Within r2SCAN, orthorhombic Ti2In (Cmcm) (-2.25% biaxial strain in the (001) plane) is found to have a cell parameter a of 3.063 Å, a unit cell dimension b of 14.22 Å, a c-axis length of 4.894 Å, a mass density of 6.560 g/cm³, an average distance from each atom to its closest neighbor of 2.751 Å and a shortest In–X distance (X in the first shell) of 2.820 Å.
rhombohedral Hf2NbSe6 (R-3) was studied in r2SCAN+D3(BJ), where its cell parameter a equals 6.335 Å, its c-axis length equals 18.59 Å, its mass density equals 7.121 g/cm³, its average distance from each atom to its closest neighbor equals 2.628 Å and its mean Hf–neighbor distance (6 nearest neighbors) equals 2.656 Å.
Ni2AuSn (Fm-3m) was studied in r2SCAN, where its cell parameter a equals 6.135 Å, its mass density equals 12.46 g/cm³ and its average distance from each atom to its closest neighbor equals 2.656 Å.
Within r2SCAN, Mg2Pd2Al (Immm) (+0.5% uniaxial strain along [001]) is found to have a cell parameter a of 4.012 Å, a unit cell dimension b of 5.538 Å, a c-axis length of 7.820 Å, a mass density of 5.513 g/cm³, an average distance from each atom to its closest neighbor of 2.588 Å and a shortest Al–X distance (X in the first shell) of 2.460 Å.
Within r2SCAN, orthorhombic In3GaAl2Sb6 (Pmm2) is found to have a cell parameter a of 4.495 Å, a unit cell dimension b of 13.48 Å, a c-axis length of 6.362 Å, a mass density of 5.162 g/cm³ and an average distance from each atom to its closest neighbor of 2.721 Å.
As measured, Al4C3 (R-3m) has a = 3.33, c = 24.89 Å (9R, X-ray diffraction) and a density of 2.95 g/cm³ (D71). rhombohedral tetraaluminium tricarbide was studied in r2SCAN, where its cell parameter a equals 3.334 Å, its c-axis length equals 24.92 Å, its mass density equals 2.988 g/cm³, its average distance from each atom to its closest neighbor equals 1.961 Å, its shortest C–X distance (X in the first shell) equals 1.914 Å and its longest center-to-vertex distance in the C coordination polyhedron equals 2.166 Å.
Measurements on Sc2S3 (Fddd) find a density of 2.897 g/cm³ (directly measured density). Within r2SCAN, monoclinic discandium trisulfide (Sc2S3) (C2/c) is found to have a cell parameter a of 6.488 Å, a unit cell dimension b of 10.98 Å, a c-axis length of 6.367 Å, a mass density of 2.899 g/cm³, an average distance from each atom to its closest neighbor of 2.544 Å and a conventional unit-cell parameter β of 109.9 deg.
CdGa2SnAs4 (I-42m) was studied in r2SCAN, where its cell parameter a equals 5.877 Å, its c-axis length equals 11.78 Å, its mass density equals 5.469 g/cm³ and its average distance from each atom to its closest neighbor equals 2.516 Å.